Relaxed structures from a DFT study of AlCl adsorbed on Al/Ru-terminated RuAl(110)

They can include metastable forms and reference structures, such as a clean host or a free molecule. Learned potentials proposed many of the starting structures, and made any amorphous part.

A slab (Al33ClRu32), relaxed in rev-vdW-DF2 with the first 32 atoms held:
66
Lattice="10.3674 0 0 -3.4558 9.7744 0 0 0 22.5" pbc="T T F"
Ru 0.864 1.222 6
Al 3.456 1.222 6
Ru 6.048 1.222 6
Al 8.639 1.222 6
Al 0 3.665 6
Ru 2.592 3.665 6
Al 5.184 3.665 6
Ru 7.776 3.665 6
Ru -0.864 6.109 6
Al 1.728 6.109 6
Ru 4.32 6.109 6
Al 6.912 6.109 6
Al -1.728 8.553 6
Ru 0.864 8.553 6
Al 3.456 8.553 6
Ru 6.048 8.553 6
Al 0 0 8.116
Ru 2.592 0 8.116
Al 5.184 0 8.116
Ru 7.776 0 8.116
Ru -0.864 2.444 8.116
Al 1.728 2.444 8.116
Ru 4.32 2.444 8.116
Al 6.912 2.444 8.116
Al -1.728 4.887 8.116
Ru 0.864 4.887 8.116
Al 3.456 4.887 8.116
Ru 6.048 4.887 8.116
Ru -2.592 7.331 8.116
Al 0 7.331 8.116
Ru 2.592 7.331 8.116
Al 5.184 7.331 8.116
Ru 0.864 1.222 10.211
Al 3.456 1.222 10.215
Ru 6.047 1.222 10.211
Al 8.639 1.222 10.218
Al 0.006 3.661 10.207
Ru 2.592 3.665 10.211
Al 5.18 3.661 10.181
Ru 7.781 3.663 10.215
Ru -0.86 6.104 10.215
Al 1.728 6.109 10.218
Ru 4.316 6.114 10.215
Al -1.724 8.557 10.18
Ru 0.864 8.553 10.211
Al 3.449 8.557 10.207
Ru 6.042 8.555 10.215
Al 6.912 6.109 10.253
Al 5.15 0.024 12.346
Al 1.761 2.42 12.346
Ru -0.842 2.455 12.3
Ru 4.344 2.478 12.291
Ru 6.006 4.828 12.349
Ru 0.86 4.863 12.3
Al 8.625 4.898 12.314
Al 5.199 7.321 12.313
Ru -2.549 7.391 12.347
Ru 2.595 7.356 12.3
Ru -0.889 9.739 12.291
Ru 4.298 9.763 12.3
Al 10.338 0.017 12.356
Al 6.941 2.427 12.356
Al 3.43 4.909 12.356
Al 0.026 7.309 12.356
Al 6.913 6.112 14.233
Cl 6.918 6.122 16.339

A slab (Al33ClRu32), relaxed in rev-vdW-DF2 with the first 32 atoms held:
66
Lattice="10.3674 0 0 -3.4558 9.7744 0 0 0 22.5" pbc="T T F"
Ru 0.864 1.222 6
Al 3.456 1.222 6
Ru 6.048 1.222 6
Al 8.639 1.222 6
Al 0 3.665 6
Ru 2.592 3.665 6
Al 5.184 3.665 6
Ru 7.776 3.665 6
Ru -0.864 6.109 6
Al 1.728 6.109 6
Ru 4.32 6.109 6
Al 6.912 6.109 6
Al -1.728 8.553 6
Ru 0.864 8.553 6
Al 3.456 8.553 6
Ru 6.048 8.553 6
Al 0 0 8.116
Ru 2.592 0 8.116
Al 5.184 0 8.116
Ru 7.776 0 8.116
Ru -0.864 2.444 8.116
Al 1.728 2.444 8.116
Ru 4.32 2.444 8.116
Al 6.912 2.444 8.116
Al -1.728 4.887 8.116
Ru 0.864 4.887 8.116
Al 3.456 4.887 8.116
Ru 6.048 4.887 8.116
Ru -2.592 7.331 8.116
Al 0 7.331 8.116
Ru 2.592 7.331 8.116
Al 5.184 7.331 8.116
Ru 0.864 1.227 10.207
Al 3.458 1.223 10.203
Ru 6.057 1.217 10.213
Al 8.635 1.215 10.224
Al 0.001 3.666 10.212
Ru 2.588 3.666 10.211
Al 5.184 3.662 10.215
Ru 7.781 3.667 10.208
Ru -0.862 6.105 10.211
Al 1.729 6.11 10.187
Ru 4.318 6.104 10.213
Al 6.913 6.111 10.203
Ru 0.86 8.549 10.213
Al -1.731 8.552 10.215
Ru 6.04 8.56 10.213
Al 3.461 8.559 10.273
Ru 2.588 0.031 12.295
Ru -0.86 2.45 12.29
Ru 4.306 2.428 12.297
Al 1.715 2.468 12.343
Al 6.89 2.466 12.324
Al -1.7 4.883 12.344
Ru 0.881 4.912 12.284
Ru 6.078 4.893 12.295
Al 5.166 7.332 12.298
Ru 7.766 7.312 12.298
Al -3.427 9.761 12.324
Al 1.735 9.758 12.298
Ru 7.822 0.065 12.427
Al 3.487 4.868 12.354
Ru 2.55 7.271 12.362
Al -0.028 7.354 12.354
Al 3.303 8.336 14.297
Cl 7.91 0.189 15.186
